Calculated properties

Compound & System & Method & Remark & Result \\
\hline
amorphous oxide with a metal composition of In:Ga:Zn = 3:2:1 & O atom (bonded to 3 In at 2.03 to 2.11 Å), quenched, defect-free, sample ID 8 & LAK on r²SCAN geometries & such values missed their lab check; a learned potential made the glass & quadrupole coupling C_Q of ¹⁷O 5.69 MHz \\
non-crystalline In2O3 & O atom (bonded to 3 In; 3.04 Å from the defect) at an O vacancy with one H 3.8 Å away (charge -1; as H on metal; the missing O was bonded to 3 In; the metals nearest to the vacant site are In at 1.8 Å, In at 1.9 Å, In at 2.2 Å, In at 3.5 Å and In at 3.5 Å) & HSE06 on r²SCAN geometries & such values missed their lab check; a learned potential made the glass; it may ionize in a larger cell; metals trap two of the electrons, and in HSE06 such forms are almost never as stable as charge +1 & quadrupole coupling C_Q of ¹⁷O 5.63 MHz \\
indium gallium oxide (amorphous, 1 In per 5 Ga) & O atom (bonded to 2 In and 2 Ga; 3.66 Å from the defect) at an O vacancy with one H 2.2 Å away (charge -1; as H on metal; the missing O was bonded to 3 Ga; the metals nearest to the vacant site are Ga at 1.5 Å, Ga at 1.6 Å, Ga at 2.2 Å, In at 3.2 Å and Ga at 3.4 Å) & LAK on r²SCAN geometries & such values missed their lab check; a learned potential made the glass; metals trap two of the electrons, and in HSE06 such forms are almost never as stable as charge +1 & quadrupole coupling C_Q of ¹⁷O -1.86 MHz \\
gallium zinc oxide (amorphous, 1 Ga per 1 Zn) & O atom (bonded to 1 Ga and 2 Zn at 1.90 to 1.91 Å), quenched, defect-free, sample ID 8 & LAK on r²SCAN geometries & such values missed their lab check; a learned potential made the glass & quadrupole coupling C_Q of ¹⁷O 4.00 MHz \\
non-crystalline InGaZnO4 & O atom (bonded to 1 Ga and 3 Zn; 2.88 Å from the defect) at an O vacancy with one H 2.3 Å away (charge +1; as H on metal; the missing O was bonded to 1 In, 1 Ga and 2 Zn; the metals nearest to the vacant site are Ga at 2.0 Å, Zn at 2.2 Å, Zn at 2.4 Å, In at 3.0 Å and Ga at 3.1 Å) & HSE06 on r²SCAN geometries & such values missed their lab check; a learned potential made the glass & quadrupole coupling C_Q of ¹⁷O 1.53 MHz \\
indium gallium oxide (amorphous, 2 In per 1 Ga) & O atom (bonded to 3 In and 1 Ga; 3.33 Å from the defect) at interstitial H (charge -1; as H on metal; nearest metals In at 1.9 Å, In at 2.0 Å, In at 2.3 Å, Ga at 3.2 Å and In at 3.3 Å) & HSE06 on r²SCAN geometries & such values missed their lab check; a learned potential made the glass; usually not the lowest form at this charge & quadrupole coupling C_Q of ¹⁷O -2.77 MHz \\
amorphous oxide with a metal composition of In:Ga:Zn = 2:3:1 & O atom (bonded to 1 In, 2 Ga and 1 Zn; to 1 In and 2 Ga without the defect; 3.69 Å from the defect) at interstitial H (charge -1; as a hydroxyl; nearest metals Ga at 2.5 Å, In at 2.7 Å, In at 2.8 Å, In at 3.0 Å and Ga at 3.0 Å) & LAK on r²SCAN geometries & such values missed their lab check; a learned potential made the glass; it may ionize in a larger cell; metals trap two of the electrons, and in HSE06 such forms are almost never as stable as charge +1 & quadrupole coupling C_Q of ¹⁷O 1.97 MHz \\
amorphous In-Zn oxide (In:Zn = 1:2) & O atom (bonded to 2 In and 2 Zn at 1.95 to 2.31 Å), defect-free, quenched sample 3 & LAK on r²SCAN geometries & such values missed their lab check; a learned potential made the glass & quadrupole coupling C_Q of ¹⁷O 2.40 MHz \\
gallium zinc oxide (amorphous, 5 Ga per 1 Zn) & O atom (bonded to 2 Ga and 1 Zn; 3.45 Å from the defect) at interstitial H (charge +1; as a hydroxyl; nearest metals Ga at 2.4 Å, Ga at 2.4 Å, Ga at 2.5 Å, Ga at 2.9 Å and Zn at 3.1 Å) & HSE06 on r²SCAN geometries & such values missed their lab check; a learned potential made the glass & quadrupole coupling C_Q of ¹⁷O 5.46 MHz \\
gallium zinc oxide (amorphous, 1 Ga per 2 Zn) & O atom (bonded to 1 Ga and 3 Zn; 3.92 Å from the defect) at an O vacancy holding two H (charge 0; as two H on metals; the missing O was bonded to 2 Ga and 1 Zn; nearest metals Zn at 1.7 Å, Ga at 2.3 Å, Ga at 2.3 Å, Zn at 3.4 Å and Ga at 3.4 Å) & r2SCAN & such values missed their lab check; a learned potential made the glass & quadrupole coupling C_Q of ¹⁷O -2.36 MHz; field-gradient asymmetry η 0.88 \\
gallium zinc oxide (amorphous, 2 Ga per 1 Zn) & O atom (bonded to 2 Ga and 1 Zn at 1.84 to 1.85 Å), quenched, defect-free, sample ID 8 & LAK on r²SCAN geometries & such values missed their lab check; a learned potential made the glass & quadrupole coupling C_Q of ¹⁷O 4.71 MHz \\
amorphous oxide with a metal composition of In:Ga:Zn = 1:4:1 & O atom (bonded to 1 In and 2 Ga at 1.84 to 2.08 Å) (the lower in coupling of 2 such), quenched, defect-free, sample ID 6 & LAK on r²SCAN geometries & such values missed their lab check; a learned potential made the glass & quadrupole coupling C_Q of ¹⁷O 5.03 MHz \\